DFT results

[r2SCAN+rVV10] parallel bilayer of boron phosphide on MoS2 in AbA Ca stacking, sites lettered from the bottom, anions in capitals, strained to a common lattice (remark: not checked against measurements): energy relative to AbA Bc stacking = 35.45 meV per unit cell, interlayer gap Δz between the interfacial atomic planes = 3.609 Å, Δφ (electrostatic potential in vacuum, above minus below) = 174.2 mV, LB mode frequency (rigid-layer approximation) = 51.5 1/cm, interlayer electron transfer (bottom to top) = -6.71 ×10¹² cm⁻²
[rev-vdW-DF2 in Quantum ESPRESSO on VASP's geometries] parallel bilayer of boron phosphide on WS2 midway between AbA Bc and AbA Ca stacking, sites lettered from the bottom, anions in capitals, strained to a common lattice (remark: not checked against measurements; sensitive to the choice of valence shells): energy relative to AbA Bc stacking = 27.26 meV per unit cell